r2SCAN run on B₂AsSb (R3m), on the lattice of B2PSb finished: conduction-band effective mass = 0.29 m_0
r2SCAN run on CrMoN₂ (P3̄m1), +2.4% biaxial strain in the (0001) plane, other dimensions held (remark: doubtful) finished: average DOS within approximately ±0.2 eV of the Fermi level = 0.718 states/eV per atom, average Fermi velocity = 4.060 10⁵ m/s
PBE run on Pb₂LaNbO₆ (C2/m), +0.5% biaxial strain in the (010) plane finished: V/N = 16.0 Å^3/atom
PBEsol run on Na₂CrO₂ (Immm) finished: average DOS within approximately ±0.2 eV of the Fermi level = 0.596 states/eV per atom, spin polarization ratio near the Fermi energy = 77.95 %, maximum local spin moment = 3.124 Bohr magnetons
PBEsol run on CaCu5-type LaNi5 (P6/mmm), +3% biaxial strain in the (11-20) plane, other dimensions held (remark: doubtful) finished: energy relative to the unstrained structure = 24.26 meV per atom
LDA run on WSTe (P-6m2), -2.4% biaxial strain in the (0001) plane finished: V/N = 19.6 Å^3/atom
MACE-MPA-0 (machine-learned potential) run on CaCdZnSe3 (P3m1) finished: formation energy from the elements = -0.99 eV per atom
PBE+U run on K₂La₂Mn₃O₁₀ (I4/mmm) finished: V/N = 12.9 Å^3/atom
GLLB-SC run on InGa₃O₆ (Cm), -3% uniaxial strain along [100] finished: harmonic average of the effective mass of holes over crystal directions = 3.553 m_0
PBE run on CaPbZr₂O₆ (Pmm2) finished: conduction-band effective mass = 0.65 m_0
PBE run on GeO, sheet finished: average nearest-neighbor distance = 1.928 Å, vertical distance between the top and bottom atoms = 2.413 Å, lattice parameter a = 3.234 Å, average nearest-neighbor distance at the 5-coordinate Ge site = 2.256 Å
GW (G0W0 from PBEsol) run on Al4TeSeS2 (P3m1), +1.5% uniaxial strain along [1-100] finished: calculated band gap E_g = 1.08 eV
HSE03 run on Mn₄Co₄CN (P4/mmm), at 1.5 GPa finished: maximum local spin moment = 3.071 Bohr magnetons
optB88-vdW run on Li2PdGa (F-43m) (remark: without LO-TO splitting) finished: highest phonon wavenumber at q = 0 (without LO–TO splitting) = 422 cm-1
PET-MAD-S 1.6 (machine-learned potential) run on CaGaScN₂ (R3m) finished: Hill shear modulus = 80.42 GPa, Young's modulus (Voigt–Reuss–Hill average) = 193.9 GPa, elastic constant C11 = 239.1 GPa, elastic constant C12 = 61.10 GPa, elastic constant C13 = 41.60 GPa, elastic constant C33 = 224.0 GPa
PBEsol run on Zn₄S₃Te (Cm) finished: conduction-band effective mass = 0.15 m_0
r2SCAN run on Nb₂CN (Pm) finished: shortest Nb–neighbor distance in the first coordination shell = 2.110 Å, largest Nb–ligand distance in the first coordination shell = 2.361 Å
r2SCAN+rVV10+SOC run on Ge₂SbInS₅ (P3m1) (remark: doubtful: the gap is so narrow that the bands may be crossed or inverted) finished: calculated smallest valence-to-conduction band gap at the same k-point = 0.032 eV
r2SCAN run on Nb₃CrN₄ (Imm2), -1% biaxial strain in the (010) plane finished: V/N = 10.0 Å^3/atom
PBE+U run on NaCoZrF₇ (Cmcm) finished: lattice parameter a = 6.627 Å, unit-cell edge length b = 10.49 Å, lattice parameter c = 8.133 Å
PBE run on PdFe2 (P-3m1) finished: formation energy from the elements = 0.09 eV per atom
r2SCAN run on MgZn₄O₅ (I4̄m2) (remark: doubtful: it includes the strain energy of another functional's geometry) finished: formation energy from the elements = -1.90 eV per atom
r2SCAN+D3(BJ) run on alpha-BiI, +1.2% shear strain between [010] and [100] finished: average nearest-neighbor distance = 3.079 Å, shortest Bi–neighbor distance in the first coordination shell = 3.025 Å, largest Bi–ligand distance in the first coordination shell = 3.128 Å
WC run on HfOSe (F4̄3m) finished: calculated band gap E_g = 0.91 eV